Compound & Symmetry & Theory & Result \\
\hline
Ba2ZnZrS5 & P-1 & r²SCAN & enthalpy of formation -1.9 eV/atom \\
manganese palladium chloride MnPdCl$_{6}$ & R-3 & HSE06 & highest magnetic moment on any atom 4.46 μB; spontaneous magnetization 0.00 T; E(lowest non-FM order) − E(FM) -10 meV per magnetic atom \\